Computed values

Task: estimate the TPSS result for Ir (R-3m).
Answer: DOS near E_F (about ±0.2 eV) 1.083 states/eV per atom and Fermi-surface average of v_F 5.299 10⁵ m/s

Q: What does LDA (VWN) give for GaMg2Ge (R3m)?
A: The DOS near E_F (about ±0.2 eV) is 0.405 states/eV per atom and the Fermi-surface average of v_F is 7.894 10⁵ m/s.

Q: What does hybrid DFT (HSE06) give for Y2LiSi2 (P4/mbm)?
A: The DOS near E_F (about ±0.2 eV) is 0.456 states/eV per atom.

Task: estimate the DFT-PBEsol result for AlHf5 (Cmmm).
Answer: DOS near E_F (about ±0.2 eV) 1.024 states/eV per atom, G_VRH 49.39 GPa, aggregate Young's modulus Y (VRH) 129.3 GPa, Poisson's ratio (Hill) 0.309, longitudinal sound speed in the polycrystalline material 3.781 km s⁻¹ and polycrystalline shear wave velocity 1.989 km s⁻¹

Q: What does DFT-PBEsol give for AgCdY2 (P4/mmm) (+2.4% equibiaxial strain in (001), other strain components zero)?
A: The DOS near E_F (about ±0.2 eV) is 0.974 states/eV per atom, the Fermi-surface average of v_F is 2.915 10⁵ m/s, the strain energy E_s is 12.47 meV/atom and the average in-plane normal stress (+ tensile, − compressive) is 3.329 GPa.

Task: estimate the LAK result for B2 VRu (Pm-3m) (+4.5% uniaxial strain along [111]).
Answer: DOS near E_F (about ±0.2 eV) 1.596 states/eV per atom, Fermi-surface average of v_F 3.028 10⁵ m/s, strain energy E_s 19.91 meV/atom and uniaxial stress σ (positive in tension) 10.02 GPa

Task: estimate the DFT (r2SCAN) result for CaAuSi3 (I4mm) (on the lattice of CaCuSi3).
Answer: DOS near E_F (about ±0.2 eV) 0.215 states/eV per atom, free-carrier plasma energy averaged over all directions 5.646 eV, ab-plane unscreened plasma frequency 6.569 eV, ⟨ρλ⟩ (orientational average) 16.55 10⁻¹⁶ Ω m² and in-plane ρλ product 12.67 10⁻¹⁶ Ω m²

Q: What does rVV10 give for NiPtAl2 (I-4m2)?
A: The DOS near E_F (about ±0.2 eV) is 0.250 states/eV per atom and the Fermi-surface average of v_F is 7.490 10⁵ m/s.

Q: What does SCAN+rVV10 give for AgPdZr (P4/nmm)?
A: The DOS near E_F (about ±0.2 eV) is 0.619 states/eV per atom.

Task: estimate the DFT-PBEsol result for Nb4Rh (I4/m).
Answer: DOS near E_F (about ±0.2 eV) 0.720 states/eV per atom, G_VRH 71.12 GPa, aggregate Young's modulus Y (VRH) 191.4 GPa, C11 310.1 GPa, C12 156.1 GPa and C13 155.3 GPa

Task: estimate the OFR2 result for Al4CuPtRh2 (R-3m).
Answer: DOS near E_F (about ±0.2 eV) 0.268 states/eV per atom

Task: estimate the rVV10 result for MnSiY (P4/nmm).
Answer: DOS near E_F (about ±0.2 eV) 0.785 states/eV per atom, spin polarisation in the vicinity of the Fermi level -40.73 % and largest atomic spin magnetic moment 1.997 Bohr magnetons

Q: What does rev-vdW-DF2 give for HfTi2S5Se (P3m1)?
A: The DOS near E_F (about ±0.2 eV) is 0.158 states/eV per atom.

Q: What does DFT (r2SCAN) give for Ge2Ti (P6222)?
A: The DOS near E_F (about ±0.2 eV) is 0.431 states/eV per atom.

Task: estimate the rSCAN result for delta-NTi (applied [001]–[110] shear of +2.4%).
Answer: DOS near E_F (about ±0.2 eV) 0.405 states/eV per atom, Fermi-surface average of v_F 7.276 10⁵ m/s, free-carrier plasma energy averaged over all directions 7.872 eV, ⟨ρλ⟩ (orientational average) 5.985 10⁻¹⁶ Ω m², strain energy E_s 3.000 meV/atom and shear stress 4.200 GPa
As measured, unstrained NTi (Fm-3m) has a plasma energy of 7 eV.

Task: estimate the DFT (LDA) result for Al3La3RhSn2 (P-62m).
Answer: DOS near E_F (about ±0.2 eV) 0.392 states/eV per atom

Task: estimate the r2SCAN+SOC result for CSiTaTi (Pmm2) (lattice parameters set to TiVCSi values).
Answer: DOS near E_F (about ±0.2 eV) 0.545 states/eV per atom

Task: estimate the AM05 result for Rh4Pt (I4/m) (on the lattice of Rh4Ni).
Answer: DOS near E_F (about ±0.2 eV) 1.285 states/eV per atom

Q: What does r2SCAN+rVV10 give for MgScTi (P4/nmm) (lattice parameters set to MgScZr values)?
A: The DOS near E_F (about ±0.2 eV) is 1.343 states/eV per atom.

Q: What does DFT (r2SCAN) give for CGaZr3 (Pm-3m)?
A: The DOS near E_F (about ±0.2 eV) is 0.432 states/eV per atom, the free-carrier plasma energy averaged over all directions is 3.441 eV and the ⟨ρλ⟩ (orientational average) is 18.44 10⁻¹⁶ Ω m².

Q: What does DFT (LDA) give for HfS3SnTe (P3m1) (lattice parameters set to TiSnS3Te values)?
A: The DOS near E_F (about ±0.2 eV) is 0.476 states/eV per atom.

Q: What does OFR2 give for InMg3Zn2 (P4/mmm)?
A: The DOS near E_F (about ±0.2 eV) is 0.346 states/eV per atom.

Task: estimate the HSE03 result for Cu2Au2Ag (C2/c) (+1.5% biaxial strain in the (001) plane, other dimensions held).
Answer: DOS near E_F (about ±0.2 eV) 0.242 states/eV per atom, strain energy E_s 5.583 meV/atom and average in-plane normal stress (+ tensile, − compressive) 3.643 GPa

Q: What does DFT (r2SCAN) give for TaW4 (R-3m) ((11-20)-plane biaxial strain: -1%)?
A: The DOS near E_F (about ±0.2 eV) is 0.361 states/eV per atom, the strain energy E_s is 5.163 meV/atom and the average in-plane normal stress (+ tensile, − compressive) is -5.116 GPa.

Task: estimate the MS2 result for LiNi (Pm-3m).
Answer: DOS near E_F (about ±0.2 eV) 0.604 states/eV per atom and Fermi-surface average of v_F 5.409 10⁵ m/s

Task: estimate the DFT (LDA) result for Cu2In (Fd-3m) (remark: doubtful: the average over energy may be far from the value at the Fermi level itself, and can even change the other way).
Answer: DOS near E_F (about ±0.2 eV) 0.225 states/eV per atom

Task: estimate the DFT (LDA) result for InGa2BSb4 (R3m).
Answer: DOS near E_F (about ±0.2 eV) 0.083 states/eV per atom

Q: What does BEEF-vdW give for HfN4TiV2 (P3m1)?
A: The DOS near E_F (about ±0.2 eV) is 0.600 states/eV per atom.

Task: estimate the HSEsol+SOC result for N2Sc3 (P-3m1).
Answer: DOS near E_F (about ±0.2 eV) 0.248 states/eV per atom

Q: What does hybrid DFT (HSE06) give for Al4CuPd2 (P4/mmm)?
A: The DOS near E_F (about ±0.2 eV) is 0.263 states/eV per atom.

Task: estimate the BLYP result for AuCu2Zn (I-4m2).
Answer: DOS near E_F (about ±0.2 eV) 0.285 states/eV per atom and Fermi-surface average of v_F 11.54 10⁵ m/s

Task: estimate the hybrid DFT (HSE06) result for IrMoSi (Imma) (lattice parameters set to MoIrAl values).
Answer: DOS near E_F (about ±0.2 eV) 0.442 states/eV per atom